We ran ωB97X-D3(BJ) on an intermediate of the gas-phase ligand exchange Co(Me-amd)2 + Al(CH3)3 → Co(Me-amd)(CH3) + Al(Me-amd)(CH3)2 (quartet, with both the old and the new bonds; Me-amd: N,N'-dimethylacetamidinate) and found that its sum of atomic spin populations over the first reactant is 2.88.